Calculated properties

Within r2SCAN+rVV10, SiO2(0001) α-quartz surface bearing 9.7 F atoms per square nanometre, after each of 2.1 O atoms per square nanometre was swapped for 2 F atoms (1.44 nm² cell) is found to have a number of broken back bonds in the cell of 0.
Within PW6B95-D3(BJ)//ωB97X-D3(BJ), TaI5 + Al(N(CH3)2)3 → Ta(N(CH3)2)I4 + Al(N(CH3)2)2I (ligand exchange, gas phase) (remark: not checked against measurements; one step's saddle wasn't found in DFT) is found to have a transition-state enthalpy at 298 K (relative to the separated reactants, singlet path, step 2 of 2) of -86.5 kJ/mol.
Within r2SCAN molecular dynamics, the recoil ejection of SiCl from the surface of Si0.5Ge0.5(100) (2×1), H-capped on every dimer atom, with 6.5 nm⁻² of the H exchanged for Cl (kick along the outward normal to the group SiCl as a whole, which has 3 Si-Ge bonds to the surface and whose Si lies 2.03 Å below the highest atom, 1.22 nm² cell at 0 K, one trajectory after a recoil of 7.543 eV) is found to have a gain in potential energy (at 12.48 fs) of 1.09 eV, a gain in potential energy (at 24.47 fs) of 2.80 eV, a gain in potential energy (at 38.27 fs) of 4.13 eV, a gain in potential energy (at 59.07 fs) of 4.82 eV, a gain in potential energy (at 79.01 fs) of 4.80 eV and a gain in potential energy (at 101.24 fs) of 5.09 eV.
Within RPBE//rev-vdW-DF2, (CH3)2NNH2 on Co(0001) (remark: the same calculation in rev-vdW-DF2 missed its lab check) is found to have an adsorption energy (negative if bound) of -0.09 eV and a formation energy (against CH4(g), NH3(g) and H2(g)) of 3.82 eV.
gaseous Si(GeH3)(NMe2)3 (name: tris(dimethylamino)(germyl)silane) was studied in binary-encounter-Bethe (BEB) theory on G0W0 levels//ωB97X-D3(BJ) (remark: not checked against measurements), where its total electron-impact ionization cross section at 70 eV equals 34.2 Å², its total electron-impact ionization cross section at 100 eV equals 32.8 Å², its total electron-impact ionization cross section at 200 eV equals 25.5 Å², its total electron-impact ionization cross section at 500 eV equals 14.7 Å² and its total electron-impact ionization cross section at 1000 eV equals 8.86 Å².
Within r2SCAN+rVV10, the reaction O-H* + AsCl3 → O-AsCl2* + HCl (first ligand exchange) on hydroxylated monoclinic HfO2(-111), with 2.3 terminal OH and 2.3 bridging OH per nm² (1.31 nm² cell) (remark: the reference surface relaxed to a lower form; the surface rearranged as it relaxed) is found to have a zero-point correction to the activation barrier (from the adsorbed state) of -0.13 eV, a zero-point correction to the transition-state energy (relative to the separated reactants) of -0.12 eV and a zero-point correction to the reaction energy (from the separated reactants to the separated products) of -0.12 eV.
Within HSE06 on r2SCAN geometries, an O atom (bonded to 2 In, 1 Ga and 1 Zn; to 3 In and 1 Ga without the defect; 2.74 Å from the defect) at interstitial H (charge -1; as H on metal; nearest metals In at 1.9 Å, In at 2.1 Å, Ga at 2.3 Å, Ga at 2.6 Å and In at 2.8 Å) in amorphous In-Ga-Zn oxide (In:Ga:Zn = 10:1:1) (remark: such values missed their lab check; a learned potential made the glass; usually not the lowest form at this charge; the sign means little, as η is near 1) is found to have a quadrupole coupling C_Q of ¹⁷O of 2.07 MHz.
splitting of CHNH* into CH* + NH* on the mixed aluminum/ruthenium-terminated RuAl(110) surface was studied in optB88-vdW//rev-vdW-DF2 (remark: the same calculation in rev-vdW-DF2 missed its lab check), where its activation barrier from the adsorbed reactant equals 0.82 eV.
Within HSE06 ΔSCF on r2SCAN geometries, an In atom (with a share of the trapped electrons; neighbours O at 2.07, 2.22 and 2.28 Å; nearest metal Zn at 3.05 Å; 2.08 Å from the defect) at an O vacancy holding one H (charge -1; as H on metal; the missing O was bonded to 3 In and 1 Zn; nearest metals In at 2.1 Å, In at 2.1 Å, In at 2.4 Å, Zn at 2.4 Å and Zn at 3.0 Å) in amorphous InGaZnO4 (remark: not checked against measurements; a learned potential made the glass; it may ionize in a larger cell; metals trap two of the electrons, and in HSE06 such forms are almost never as stable as charge +1; without the cell's charged background, about 0.2 eV higher per unit of positive charge) is found to have a core-level In 3d binding-energy shift (relative to its element's mean in the defect-free film) of -1.25 eV.
Within DFT-r2SCAN, platinum at the coincidence-lattice interface between the (110) face of Mo and the (001) face of TiN (most stable site, one solute atom per 0.84 nm², matched at 12:10 surface cells, rotated by 26.2°, TiN strained by -1.9% and -4.1%) (remark: an idealized interface, with no sites tried inside the TiN) is found to have a shortest Pt-N distance from the solute of 2.18 Å, a shortest Pt-Mo distance from the solute of 2.63 Å, a shortest Pt-Ti distance from the solute of 2.78 Å, a Bader charge of the Pt solute of -1.15 e and a Voronoi volume of the Pt solute of 16.9 Å³.
Within DFT-r2SCAN, BaF2 (Fm-3m) (fluorite-type structure, in tension along [111], other stresses relaxed) is found to have a shortest Ba-F distance (among the unstrained crystal's neighbours, at the highest stress) of 2.66 Å, a longest Ba-F distance (among the unstrained crystal's neighbours, at the highest stress) of 3.07 Å, a shortest F-F distance (among the unstrained crystal's neighbours, at the highest stress) of 3.18 Å and a longest F-F distance (among the unstrained crystal's neighbours, at the highest stress) of 3.21 Å.
The band of the Si-C stretch of CH3 bonded to Si (one mode per cell) at the reacting site before the step Cl* + SiMe3* → SiMe3Cl (earlier: SiMe3Cl dissociates at its bond to Cl) on bare Ru(0001) surface (1.0 nm² cell) was studied in rev-vdW-DF2 (remark: such values missed their lab check in r2SCAN+rVV10), where its harmonic wavenumber equals 649 cm-1.
Within r2SCAN molecular dynamics, a struck Mg lattice atom in cubic magnesium oxide (MgO) (Fm-3m, no. 225) (bonded to 6 O, 184-atom cell at 0 K, kicked along [-1 0.09 0.76], 37° from pointing at a bonded neighbour, on a line that passes 0.5 Å from the Mg atom 2.9 Å ahead) (remark: this method missed its lab check in oxides; the damage is inferred, as a replacement chain ran right across the periodic cell; from the kinematics of one head-on collision with a free atom) is found to have a minimum H ion energy to give the threshold recoil (for any lasting damage) of 463 eV, a minimum He ion energy to give the threshold recoil (for any lasting damage) of 146 eV, a minimum B ion energy to give the threshold recoil (for any lasting damage) of 83.1 eV, a minimum F ion energy to give the threshold recoil (for any lasting damage) of 71.9 eV, a minimum Ar ion energy to give the threshold recoil (for any lasting damage) of 75.3 eV and a minimum As ion energy to give the threshold recoil (for any lasting damage) of 95.7 eV.
gaseous IrO2(OH)2 (name: dihydroxodioxoiridium) was studied in binary-encounter-Bethe (BEB) theory on Hartree-Fock orbitals with an ωB97M-V threshold (remark: not checked against measurements; its ionization threshold is unsure), where its total electron-impact ionization cross section at 10 eV equals 0.00479 Å².
An O atom (bonded to 2 Ga and 1 Zn; 2.95 Å from the defect) at interstitial H (charge -1; as H on metal; nearest metals Ga at 1.6 Å, Zn at 1.8 Å, Zn at 3.0 Å, Ga at 3.4 Å and Ga at 3.4 Å) in amorphous Ga-Zn oxide (Ga:Zn = 2:1) was studied in LAK on r2SCAN geometries (remark: such values missed their lab check; a learned potential made the glass; usually not the lowest form at this charge), where its quadrupole coupling C_Q of ¹⁷O equals 5.37 MHz.
Within ωB97M-V//r2SCAN+rVV10, the reaction Ti* + 4 F* + 2 HCOOH(g) → Ti vacancy + TiF2(HCOO)2(g) + 2 HF(g) at a top Ti atom (originally bonded to 4 O and 2 F) on fluorinated anatase TiO2(101) (10.3 F nm⁻²) (1.16 nm² cell) (remark: r2SCAN+rVV10 missed its lab check on which materials etch) is found to have an overall reaction energy per atom removed of 4.28 eV.
Within a mean-field microkinetic model on r2SCAN+rVV10//rev-vdW-DF2 (worse than guessing on published processes), thermal ALD of Rh on Rh(100) from Rh(acac)(CO)2, then H2O (doses: 10 Pa for 2 s then 100 Pa for 10 s, with 5 s purges, acac: acetylacetonate) (remark: this model missed its lab check; the model has no sink for the precursor's carbon, so any that stays limits growth; saturation is unsure, as dense layers rebuild the surface; no growth of Rh, with solid C favoured; that may be false, as this functional puts deposition too far uphill) is found to have a net Rh growth per cycle (100 °C) of 0.00 atoms/nm².
A carbon–vacancy defect pair (CSi–VSi) in 4H-silicon carbide (on the hexagonal site of Si and the hexagonal site of Si, net spin 1 μB at charge +1 and 0 μB at charge 0) was studied in HISS (remark: the same atoms are lower as another defect; may be a broken-symmetry spin state; the spin is unsure; this method missed its lab check), where its transition level above valence band (+1/0) equals 0.55 eV and its transition level below conduction band (+1/0) equals 3.13 eV.
Within r2SCAN ΔSCF on r2SCAN+rVV10 geometries, a Cl atom (bonded to Si; Cl-Si 2.04 Å; one of 2 alike) of intact adsorbed Si2Cl6 on clean m-ZrO2(-111) (coverage 0.75 per nm²) (remark: not checked against measurements; at best metastable, as a reacted form is lower) is found to have a core-level Cl 2p3/2 binding-energy shift (relative to Cl bonded to Si in gaseous Si2Cl6) of -1.66 eV, an initial-state part of the Cl 2p3/2 shift (relative to Cl bonded to Si in gaseous Si2Cl6) of -0.70 eV and a final-state (screening) part of the Cl 2p3/2 shift (relative to Cl bonded to Si in gaseous Si2Cl6) of -0.96 eV.
Within r2SCAN-D4//ωB97X-D3(BJ), the gas-phase reaction between WO2Cl2 and HBr yielding the addition product WO(OH)BrCl2 (remark: not checked against measurements) is found to have a reaction enthalpy at 298 K of -40.9 kJ/mol.
a free-standing (101) film of 8 cation layers cut from non-polar orthorhombic (Pbcn) Hf0.5Zr0.5O2 (indexed on a 4.9 × 5.7 × 5.2 Å cell, Hf and Zr in alternate planes, with 3 H2O taken up on each face per 41 Å² cell) was studied in one-shot HSE06 on r2SCAN+rVV10 orbitals and geometries (remark: not checked against measurements; the bare film is only metastable; sensitive to the arrangement of H), where its change in ionisation energy from the bare film (from the bulk band edge, mean of both faces) equals -0.90 eV.
A Ga atom (bonded to 5 O at 1.85 to 2.06 Å) (the higher in coupling of 2 such) in In-Ga-O in the amorphous phase (In:Ga at. ratio 1:2) (defect-free, quenched sample 5) was studied in DFT-r2SCAN (remark: such values missed their lab check; a learned potential made the glass), where its quadrupole coupling C_Q of ⁷¹Ga equals 11.1 MHz and its field-gradient asymmetry η equals 0.86.
H on Se's site in zinc-blende ZnSe (F-43m) (charge +1, H relaxed off the site, no free-carrier scattering, 1e20 defects/cm³) was studied in HSE06 (partly with r2SCAN force constants) + T-matrix and Boltzmann transport (remark: the same calculation in r2SCAN missed its lab check on dopants that give free carriers), where its lattice thermal conductivity at 300 K (with only the defect's mass change) equals 15.6 W/(m K).
Within HSE06 on r2SCAN geometries, an In atom (bonded to 6 O at 2.06 to 2.35 Å) in In-Ga-O in the amorphous phase (In:Ga at. ratio 3:1) (defect-free, quenched sample 7) (remark: such values missed their lab check, which had only other elements; a learned potential made the glass) is found to have a quadrupole coupling C_Q of ¹¹⁵In of 141 MHz.